free-standing (001) slab of polar orthorhombic (Pca21) Hf$_{0.5}$Zr$_{0.5}$O$_{2}$ with 7 cation layers, bulk P$_{s}$ along c, interleaved Hf and Zr atomic layers, nothing adsorbed, faces named from the direction of P$_{s}$ as cut
functional: PBEsol on r²SCAN+rVV10 geometries
remark: not checked against measurements; the film left that phase as it relaxed, and what it became depends on the search
slab energy in excess of the bulk crystal divided by the total area of both surfaces: 1.592 J m-2
relative energy ΔE referenced to monoclinic P21/c bulk: 431.3 meV per cation
vacuum level step across the film (positive-polarization side minus negative-polarization side): 0.08 eV

freestanding (100)-oriented tetragonal HfO$_{2}$ (P42/nmc) thin film with a thickness of 4 cation layers, bare slab, Miller indices for a 3.6 × 3.6 × 5.2 Å cell
functional: one-shot HSE06 on r²SCAN+rVV10 orbitals and geometries
remark: not checked against measurements; the film left that phase as it relaxed, and what it became depends on the search
slab energy in excess of the bulk crystal divided by the total area of both surfaces: 1.120 J m-2
relative energy ΔE referenced to monoclinic P21/c bulk: 797.9 meV per cation

slab model of the orthorhombic Pbcn ZrO$_{2}$ (010) surface (free-standing, 8 cation layers), bare slab, Miller indices for a 5.0 × 5.6 × 5.2 Å cell
functional: PBEsol on r²SCAN+rVV10 geometries
remark: not checked against measurements; the Pbcn crystal isn't quite a minimum; the film left that phase as it relaxed, and what it became depends on the search
slab energy in excess of the bulk crystal divided by the total area of both surfaces: 0.996 J m-2
relative energy ΔE referenced to monoclinic P21/c bulk: 362.1 meV per cation
absolute electrostatic potential energy difference between the vacuum regions on either side of the slab: 0.00 eV